Calculations on O on C's site in 4H-SiC [P63mc] (4H polytype, charge +1, spin 1/2, on the hexagonal site of C, about Cs symmetry, nucleus: Si with 4 C at 1.87 to 1.89 Å, 2.89 Å from the atom with the most spin) with DD-PBE0 on HSE06 geometries yield a net spin on the atom (in its Voronoi cell) of 0.028 electrons.

With PBEsol on HSE06 geometries, we obtain for B on Si's site next to Pt on Si's site in diamond cubic Si [Fd-3m] (charge 0, spin 1/2, about C3v symmetry, nucleus: Si with 4 Si at 2.35 to 2.40 Å, 3.64 Å from the atom with the most spin, mean of 3 alike) a net spin on the atom (in its Voronoi cell) of 0.036 electrons.

With PBEsol on HSE06 geometries, we obtain for carbon replacing silicon adjacent to oxygen replacing nitrogen in beta-trisilicon tetranitride (charge -2, spin 1/2, on the N site with 3 Si at a mean 1.74 Å, about C1 symmetry, nucleus: Si with 1 O at 1.64 Å, 3 N at 1.75 to 2.08 Å and 1 C at 1.95 Å, 1.95 Å from the atom with the most spin) a net spin on the atom (in its Voronoi cell) of 0.000 electrons.

With HSE06, we obtain for copper replacing gallium in gallium mononitride (GaN) (charge +1, spin 3/2, about C3v symmetry, nucleus: Ga with 4 N at 1.94 to 1.96 Å, 6.37 Å from the atom with the most spin, mean of 6 alike) a net spin on the atom (in its Voronoi cell) of 0.001 electrons and a net d spin on the atom (in its PAW sphere) of 0.001 electrons.

With r2SCAN on HSE06 geometries, we obtain for Si on Hf's site next to interstitial N in monoclinic HfO2 [P21/c] (charge 0, spin 1/2, about C1 symmetry, nucleus: Si with 4 O at 1.68 to 1.85 Å and 1 N at 1.87 Å, part of the defect, 1.87 Å from the atom with the most spin) (remark: this charge is never the stable one) a net spin on the atom (in its Voronoi cell) of -0.005 electrons.

With HSE06, we obtain for an oxygen divacancy in hexagonal lanthanum sesquioxide (charge -3, spin 3/2, on the O site with 4 La at a mean 2.39 Å and the O site with 4 La at a mean 2.39 Å, about C2h symmetry, nucleus: La with 7 O at 2.37 to 2.78 Å, 3.8 Å from the atom with the most spin, mean of 2 alike) (remark: the ground state is unsure) a net spin on the atom (in its Voronoi cell) of -0.066 electrons, a net s spin on the atom (in its PAW sphere) of -0.002 electrons, a net p spin on the atom (in its PAW sphere) of -0.004 electrons, a net d spin on the atom (in its PAW sphere) of -0.014 electrons and a net f spin on the atom (in its PAW sphere) of -0.007 electrons.

Calculations on Ge on Si's site next to interstitial F in alpha-quartz SiO2 [P3221] (charge 0, spin 1/2, about C1 symmetry, nucleus: Si with 4 O at 1.61 to 1.62 Å, 4.29 Å from the atom with the most spin) with PBEsol on HSE06 geometries (remark: HSE06, which gave the structure, may spread the hole too far) yield a net spin on the atom (in its Voronoi cell) of 0.000 electrons.

Calculations on copper replacing titanium in rutile (titanium(IV) oxide) (charge 0, spin 3/2, about C1 symmetry, nucleus: Ti with 6 O at 1.88 to 2.10 Å, 3.49 Å from the atom with the most spin) with DD-PBE0 on HSE06 geometries (remark: a lower, rearranged state exists) yield a net spin on the atom (in its Voronoi cell) of 0.001 electrons.

With HSE06, we obtain for interstitial gallium in gallium monophosphide (GaP) (charge +2, spin 1/2, about Td symmetry, nucleus: Ga with 4 P at 2.34 to 2.45 Å, 4.86 Å from the atom with the most spin, mean of 4 alike) a net spin on the atom (in its Voronoi cell) of 0.055 electrons, a net s spin on the atom (in its PAW sphere) of 0.012 electrons, a net p spin on the atom (in its PAW sphere) of 0.042 electrons and a net d spin on the atom (in its PAW sphere) of 0.002 electrons.